Simulation summary

monoclinic Zn$_4$HgFe$_2$ (P2/m) | PBE | mean atomic volume 15.4 Å³ per atom
rhombohedral InSc$_2$YN$_4$ (R3m), -2.4% (0001) biaxial strain | MACE-MPA-0+D3(BJ) (machine-learned potential) | mean atomic volume 11.9 Å³ per atom
trigonal Ta$_2$HfC$_2$Si (P-3m1) | r2SCAN | mean atomic volume 13.5 Å³ per atom
orthorhombic TiOS (Cmmm) | MACE-MPA-0 (machine-learned potential) | mean atomic volume 14.7 Å³ per atom
Cd4HgS2Te3 (Cm), -2% biaxial strain in the (100) plane | PBE | mean atomic volume 31.4 Å³ per atom
InB4AlN6 (P3m1) | PBEsol | mean atomic volume 8.0 Å³ per atom
cubic AlInPt (F-43m) | PBEsol | mean atomic volume 19.4 Å³ per atom
Pt2GeSi (Pmc21) | PET-MAD-S 1.6 (machine-learned potential) | mean atomic volume 15.8 Å³ per atom